r2SCAN+rVV10 predicts that the SrO(110)–La(111) interface has an interfacial spacing d of 2.59 Å.
r2SCAN+rVV10 gives the zinc blende-type BN(110)–CuZn(110) interface an interfacial spacing d of 1.97 Å.
r2SCAN+rVV10 predicts that the B-terminated W₂B(001)–Nb(110) interface has an interfacial spacing d of 1.41 Å.
r2SCAN+rVV10 gives Rh(111) on HfN(001) (rock salt structure) an interfacial spacing d of 2.35 Å.
r2SCAN+rVV10 gives Nb(110) on BeO(10−10) (wurtzite structure) an interfacial spacing d of 2.37 Å.
r2SCAN+rVV10 predicts that the polar orthorhombic hafnia-type HfO₂(210)–Rh(111) interface has an interfacial spacing d of 1.86 Å.
r2SCAN+rVV10 gives the Ga-terminated Ti₂GaC(0001)–Co(0001) interface an interfacial spacing d of 2.03 Å.
r2SCAN+rVV10 gives the WO₃(001)–Fe(110) interface an interfacial spacing d of 1.10 Å.
r2SCAN+rVV10 gives the PbF₂(111)–CuZn(110) interface an interfacial spacing d of 2.04 Å.
r2SCAN+rVV10 gives the LiCl(001)–CoAl(110) interface an interfacial spacing d of 2.65 Å.
r2SCAN+rVV10 gives the LiYF₄(112)–Zr(0001) interface an interfacial spacing d of 1.81 Å.
r2SCAN+rVV10 predicts that Au(001) on Zr-ended SrZrO3(101) (orthorhombic perovskite structure) has an interfacial spacing d of 2.29 Å.